Crystal & Symmetry & System & Theory & Remark & Result \\
\hline
half-Heusler BiNiY & - & -1.5% (001) biaxial strain & GGA-PBE & - & energy relative to the unstrained cell 6.399 meV/atom; mean in-plane stress, positive in tension -2.980 GPa \\
Au4N3Br2Cl & C2 & +3% strain applied along the [100] axis & r²SCAN & - & energy relative to the unstrained cell 2.775 meV/atom; uniaxial stress, positive in tension 1.484 GPa \\
Pb2ZrNbO6 & P4/mmm & -1% biaxial strain in the (001) plane & SevenNet-0 (machine-learned potential) & - & energy relative to the unstrained cell 2.966 meV/atom; mean in-plane stress, positive in tension -3.363 GPa \\
Ge2Si3 & R3m & +2.4% (0001) biaxial strain & Tersoff (force field) & - & energy relative to the unstrained cell 14.74 meV/atom; mean in-plane stress, positive in tension 4.521 GPa \\
sinoite (Si2N2O) & - & +1.2% strain applied along the [010] axis & PET-OMat-S (machine-learned potential) & - & energy relative to the unstrained cell 1.270 meV/atom; uniaxial stress, positive in tension 2.678 GPa \\
Sn4Se5S3 & Cm & under biaxial strain of +2% in the (010) plane, other dimensions fixed & PET-MAD-S 1.6 (machine-learned potential) & - & energy relative to the unstrained cell 5.857 meV/atom; mean in-plane stress, positive in tension 1.770 GPa \\
theta-Al2O3 & - & +3% (001) biaxial strain & rigid-ion Morse (force field) & - & energy relative to the unstrained cell 18.29 meV/atom; mean in-plane stress, positive in tension 11.04 GPa \\
GeSi3O8 & Cmmm & under biaxial strain of +1.6% in the (001) plane, other dimensions fixed & PET-OMAD-S (machine-learned potential) & - & energy relative to the unstrained cell 6.849 meV/atom; mean in-plane stress, positive in tension 8.026 GPa \\
4H-SiC & - & -1.5% (10-10) biaxial strain & Vashishta (force field) & - & energy relative to the unstrained cell 6.285 meV/atom; mean in-plane stress, positive in tension -6.587 GPa \\
TaNbC & P-3m1 & +1.5% biaxial strain in the (11-20) plane & LDA & - & energy relative to the unstrained cell 9.379 meV/atom; mean in-plane stress, positive in tension 7.492 GPa \\
NbTaO5 & Pmc21 & -1.2% (010) biaxial strain & PET-MAD-S 1.6 (machine-learned potential) & - & energy relative to the unstrained cell 1.350 meV/atom; mean in-plane stress, positive in tension -0.914 GPa \\
MoW3S4Se4 & P3m1 & -3% (0001) biaxial strain & PBE+D3(BJ) & - & energy relative to the unstrained cell 29.99 meV/atom; mean in-plane stress, positive in tension -8.916 GPa \\
SnAg2Au3 & C2/m & -1.2% (001) biaxial strain & LDA & doubtful & energy relative to the unstrained cell 3.712 meV/atom \\
ZnCdSeS & Pmm2 & -3% (001) biaxial strain & Stillinger-Weber (force field) & - & energy relative to the unstrained cell 14.68 meV/atom; mean in-plane stress, positive in tension -3.329 GPa \\
spinel Cr2HgS4 & - & -3% strain applied along the [110] axis & PET-OMat-S (machine-learned potential) & - & energy relative to the unstrained cell 4.861 meV/atom; uniaxial stress, positive in tension -2.592 GPa \\
alpha-quartz SiO2 & - & +2.4% (0001) biaxial strain & non-SCC DFTB (tight binding) & - & energy relative to the unstrained cell 3.217 meV/atom; mean in-plane stress, positive in tension 1.664 GPa \\
Si3Ge2Sn & P3m1 & +1.5% strain applied along the [1-100] axis & GGA-PBEsol & - & energy relative to the unstrained cell 1.705 meV/atom; uniaxial stress, positive in tension 1.714 GPa \\
NbVO5 & Pmn21 & -1% uniaxial strain along [010] & GGA-PBE & - & energy relative to the unstrained cell 0.468 meV/atom; uniaxial stress, positive in tension -0.842 GPa \\
Bi2Sn6AuNi & C2 & -1.5% (010) biaxial strain & PET-OMat-S (machine-learned potential) & - & energy relative to the unstrained cell 3.497 meV/atom; mean in-plane stress, positive in tension -1.445 GPa \\
NiFe & Fmmm & -2% uniaxial strain along [100] & EAM (force field) & - & energy relative to the unstrained cell 2.449 meV/atom; uniaxial stress, positive in tension -3.595 GPa \\
Pt2ZnCdF12 & P-1 & -3% (001) biaxial strain & SevenNet-0+D3(BJ) (machine-learned potential) & - & energy relative to the unstrained cell 3.408 meV/atom; mean in-plane stress, positive in tension -1.346 GPa \\
V2ScK2CsO8 & P-3m1 & -2% strain applied along the [11-20] axis & GGA-PBE & - & energy relative to the unstrained cell 2.398 meV/atom; uniaxial stress, positive in tension -2.167 GPa \\
NbMoSe3S & P3m1 & +1.5% biaxial strain in the (0001) plane & LDA & doubtful: it includes the strain energy of another functional's geometry & energy relative to the unstrained cell 14.09 meV/atom \\
AlInN2 & Cm & -0.75% strain applied along the [010] axis & GGA-PBEsol & - & energy relative to the unstrained cell 0.523 meV/atom; uniaxial stress, positive in tension -1.656 GPa \\
InSc2N3 & I4/mmm & -2.25% strain applied along the [001] axis & SevenNet-0 (machine-learned potential) & - & energy relative to the unstrained cell 5.060 meV/atom; uniaxial stress, positive in tension -6.148 GPa \\
Sn2ZrHfS8 & P3m1 & under biaxial strain of +1.6% in the (0001) plane, other dimensions fixed & PET-OMAD-S+D3(BJ) (machine-learned potential) & - & energy relative to the unstrained cell 5.384 meV/atom; mean in-plane stress, positive in tension 2.540 GPa \\
FeCoMn2 & F-43m & +2% biaxial strain in the (111) plane & MACE-MPA-0 (machine-learned potential) & - & energy relative to the unstrained cell 7.749 meV/atom; mean in-plane stress, positive in tension 5.311 GPa \\
Cs2ClBr & C2/m & +1.6% biaxial strain in the (001) plane, other dimensions held & GGA-PBE & - & energy relative to the unstrained cell 1.656 meV/atom; mean in-plane stress, positive in tension 0.393 GPa \\
Mo2Hf2C3 & R3m & under biaxial strain of +3% in the (11-20) plane, other dimensions fixed & PET-MAD-S 1.6 (machine-learned potential) & - & energy relative to the unstrained cell 34.16 meV/atom; mean in-plane stress, positive in tension 13.37 GPa \\
GaInCu2Se4 & I-4 & [001]–[100] shear strain: +4.5% & LAK & doubtful: it includes the strain energy of another functional's geometry & energy relative to the unstrained cell 6.252 meV/atom \\
SnGe2SiO8 & C2/m & +1% (001) biaxial strain & MACE-MPA-0 (machine-learned potential) & - & energy relative to the unstrained cell 2.333 meV/atom; mean in-plane stress, positive in tension 3.735 GPa \\
GeSiO4 & C2 & +1.6% (001) biaxial strain & GGA-PBE & - & energy relative to the unstrained cell 1.807 meV/atom; mean in-plane stress, positive in tension 1.110 GPa \\